First-principles data

Calculations on SrHgSi (space group P63/mmc) (+2.4% uniaxial strain along [0001]) with DFT (LDA) (remark: doubtful: the k-mesh, or the interpolation on it, may be too coarse; without LO-TO splitting) yield a highest zone-center phonon frequency of 277 cm⁻¹.

With WC, we obtain for FeCuO (space group #129) (remark: not the ground state) a theoretical band gap of 0.0 eV.

Calculations on Ba2SbZnN (space group P4/mmm) with SevenNet-l3i5 (machine-learned potential) yield a volume of 31 Å³ per atom.

With DFT-r2SCAN, we obtain for Hf2GaN (space group #160) (under 7.5 GPa pressure) a change in volume of -4.033 %.